* cubic PbSiCl6 in Fm-3m, No. 225: r2SCAN electron effective mass 0.34 m_e
* CO2 in P42/mnm, at 1.5 GPa: rVV10 electron effective mass 0.74 m_e